Calculations on strontium-doped HfO2 in the polar Pca2_1 phase, Sr on 3.12% of cation sites with compensating V_O on 1.56% of O sites (relaxed lattice parameters and positions (zero stress), one Hf31SrO63 SQS, no configurational averaging) with r²SCAN (remark: not checked against measurements) yield a mean optical permittivity of 4.65.

With r²SCAN, we obtain for In/Ta co-substituted ZrO2 (monoclinic, P21/c) with cation fractions of 12.5% and 12.5%, respectively (relaxed lattice parameters and positions (zero stress), one Zr24In4Ta4O64 SQS, no configurational averaging) (remark: not checked against measurements) a mean optical permittivity of 4.87.